Calculated properties

crystal & symmetry & case & method & result \\
\hline
La2NiPdSi4 & Amm2 & - & DFT (r2SCAN) & CIELAB lightness L* 75; a* 2; yellowness (b*) 3; colour coordinate C* (CIELAB) 4 \\
Rb3NpPu3Te8 & R-3m & 237Np Mössbauer resonance & r2SCAN+rVV10 & Np isomer shift δ (vs. NpAl2) 5 mm/s \\
InGaHfCl6 & P312 & - & r2SCAN+rVV10 & in-plane (ab) hole effective mass 1.1 m0; m*_h,∥c 8.4 m0 \\
Hf6ZrTi & Amm2 & - & DFT (r2SCAN) & N(E_F) 0.68 per eV per atom \\